When the etch step CH3Cl(g) → CH3 (on 1 O) + Cl (on 1 Mg) (CH3Cl breaking its C-Cl bond) on bare MgO(100) (1.41 nm² cell) is calculated with HSE06-D3(BJ)//r2SCAN+rVV10 (remark: not checked against measurements), the adsorption energy before reaction (negative if bound) is -0.47 eV and the reaction energy (from the separated reactants to the product) is -0.49 eV.